| Compound | Space group | System | Theory | Result |
|---|---|---|---|---|
| tetragonal La₂AuSb₄ | #115 | neutral La-site vacancy, La-rich | r2SCAN meta-GGA | E_f 5.39 eV |
| ZnAlPS | P3m1 | - | HSEsol | calculated VBM–CBM gap 2.94 eV |